Simulation summary

formula & symmetry & method & result \\
\hline
K2Ag2UTe4 & C2/m & r2SCAN+rVV10 & abs(m_spin) on U (SOC) 2.05 μ_B \\
BaMnPuO6 & P-31c & r2SCAN+U & abs(m_spin) on Mn (SOC) 2.60 μ_B; abs(m_spin) on Pu (SOC) 2.00 μ_B; net μ_spin (SOC) 4.89 μB per formula unit \\
TlZn2NpBr8 & R-3 & r2SCAN+rVV10 & abs(m_spin) on Np (SOC) 3.63 μ_B; net μ_spin (SOC) 3.88 μB per formula unit \\
CsNaNpI6 & P-31c & r2SCAN+U & abs(m_spin) on Np (SOC) 3.02 μ_B \\
MnAu4In & P4/mmm & r²SCAN & abs(m_spin) on Mn (SOC) 4.26 μ_B \\
Hf3Mn8Ga & P3m1 & r²SCAN & abs(m_spin) on Hf (SOC) 0.19 μ_B \\
La2USe5 & Pnma & r2SCAN+rVV10 & abs(m_spin) on U (SOC) 1.83 μ_B \\
Ba3CuPu2O9 & C2/m & r²SCAN & abs(m_spin) on Cu (SOC) 0.63 μ_B; abs(m_spin) on Pu (SOC) 2.59 μ_B \\
Np(BF4)3 & P63/m & r2SCAN+U & abs(m_spin) on Np (SOC) 3.45 μ_B; net μ_spin (SOC) 3.88 μB per formula unit \\
CoPt2O6 & P-31m & r2SCAN+U & abs(m_spin) on Co (SOC) 2.72 μ_B; abs(m_spin) on Pt (SOC) 0.21 μ_B; abs(m_spin) on O (SOC) 0.24 μ_B; net μ_spin (SOC) 4.84 μB per formula unit \\
BaNiNpO6 & C2 & r2SCAN+U & abs(m_spin) on Ni (SOC) 0.99 μ_B \\
Rb2RhNp3O12 & P-1 & r²SCAN & abs(m_spin) on Rh (SOC) 0.04 μ_B; abs(m_spin) on O (SOC) 0.03 μ_B; net μ_spin (SOC) 0.90 μB per formula unit \\
Cd2MnPuO6 & R-3 & r2SCAN+U & abs(m_spin) on Mn (SOC) 2.77 μ_B; abs(m_spin) on Pu (SOC) 3.33 μ_B; net μ_spin (SOC) 6.84 μB per formula unit \\
Pu2BrF4 & R-3m & r2SCAN+U & abs(m_spin) on Pu (SOC) 4.69 μ_B; net μ_spin (SOC) 10.71 μB per formula unit \\
CsPtO3 & P63/mmc & r²SCAN & abs(m_spin) on Pt (SOC) 0.00 μ_B; abs(m_spin) on O (SOC) 0.03 μ_B \\
Cs2Pu2HfSe6 & C2/m & r2SCAN+rVV10 & abs(m_spin) on Pu (SOC) 4.64 μ_B; net μ_spin (SOC) 9.72 μB per formula unit \\